First-principles data

When Y4Sc3 (I4/mmm) is calculated with HSE06 (remark: doubtful: it includes the strain energy of another functional's geometry), the formation energy per atom is 0.12 eV per atom.

We ran PBEsol on a CsRb4I5(11-20) slab (R-3m, no. 166) (7.8 Å film) and found that its surface energy γ is 0.17 J m-2.

We ran SevenNet-l3i5 (machine-learned potential) on a Nb3TiC2Ge2(11-20) slab (P3m1, no. 156) (7.9 Å film) and found that its surface energy γ is 1.99 J m-2.

We ran PET-OMat-S (machine-learned potential) on Ti2CrZn (P4/mmm, no. 123) and found that its formation energy per atom is -0.13 eV per atom.

We ran GAM on BaMg2S3 (Immm, no. 71) and found that its theoretical smallest valence-to-conduction band gap at the same k-point is 2.655 eV.

When a MgLaCuZn(110) slab (F-43m, no. 216) (12.2 Å film) is calculated with PBEsol, the theoretical VBM–CBM gap is 0.00 eV.

We ran PBEsol on In4GaTe4Se (Imm2) and found that its formation energy per atom is -0.29 eV per atom.

We ran HSE06 on neutral Ga on the As site in InGa4As2Sb3 (Cm, no. 8) (30-atom cell) and found that its theoretical maximum gap around the Fermi energy is 0.265 eV and its theoretical highest occupied to lowest unoccupied eigenvalue gap is 0.000 eV.

We ran r2SCAN on a Na-for-K substitution in K3Ir2O6 (R-3, no. 148) (1 in 12) and found that its substitution energy is 0.37 eV.

When a Fe-for-Mo substitution (site 3 of 3) in TaMo3Se8 (Pm, no. 6) (1 in 6) is calculated with HSE06 (remark: doubtful: it includes the strain energy of another functional's geometry), the substitution energy is 2.47 eV.

We ran r2SCAN on RbO3 (P21/c) and found that its DOS within ~0.4 eV of EF is 0.633 states/eV per atom.

We ran HSE06 on a Pb-for-Mg substitution in magnesium sesquicarbide (Pnnm, no. 58) (1 in 16) and found that its substitution energy is 3.61 eV.

When a La2CoAg(110) slab (P21/m, no. 11) (10.3 Å film) is calculated with r2SCAN, the DOS within ~0.2 eV of EF is 0.730 states/eV per atom.

We ran PBEsol on HfZr3O8 (C222) and found that its volume per atom is 14.1 Å³ per atom.

We ran HSE06 on a TaMoN2(11-20) slab (P-3m1, no. 164) (8.6 Å film) and found that its work function is 3.56 eV.

We ran HSE06 on the (010) surface of PdNiGe2 (P21/m) (5.3 Å film) (remark: doubtful: it includes the strain energy of another functional's geometry) and found that its surface energy γ is 1.28 J m-2.

When a Hg-for-Al substitution (site 4 of 4) in Al4N2PAs (R3m, no. 160) (1 in 16) is calculated with r2SCAN, the a-axis lattice constant is 3.501 Å, the c is 35.64 Å, the mean distance between the dopant and its 3 nearest neighbours is 2.378 Å and the ΔV/V (per-atom volumes) is 2.073 %.

We ran DD-RSH-CAM on CsMgAgS2 (Cmme, no. 67) and found that its onset of the high-absorption region (α ≥ 10/μm) is 5.187 eV, its optical reflectivity at a wavelength of 589 nm is 11.27 %, its real part of the complex refractive index at 589 nm is 2.011, its k at 589 nm is 0.000, its real part of the complex refractive index at 193 nm is 2.533 and its k at 193 nm is 1.038.

We ran r2SCAN on the (010) surface of SrRh2Ga2 (Fddd) (5.2 Å film) and found that its average nearest-neighbour interatomic distance is 2.565 Å, its film thickness (nucleus to nucleus) is 3.734 Å and its shortest interatomic contact is 2.405 Å.

We ran PBEsol on a V5Mo(100) slab (Cmmm, no. 65) (4.2 Å film) and found that its surface energy γ is 2.81 J m-2.

We ran r2SCAN on Y4HfZr2O12 (P-1) and found that its volume per atom is 13.2 Å³ per atom.

We ran r2SCAN on a S-for-N substitution in Lu2C3N6 (R32, no. 155) (1 in 24) and found that its substitution energy is 2.41 eV.

When an Al-for-Sn substitution in SnSi7 (P21/m, no. 11) (12.5% Al) is calculated with r2SCAN+SOC, the DOS within ~0.4 eV of EF is 0.117 states/eV per atom.

When a neutral vacant Ag site in KAgC2 (P4/mmm, no. 123) (32-atom cell) is calculated with HLE16, the cell spin magnetic moment is 0.998 Bohr magnetons and the largest atomic spin magnetic moment is 0.351 Bohr magnetons.